Computed values

1. BaTe3 (space group Pmm2): r2SCAN+rVV10 volume 37.2 Å³/atom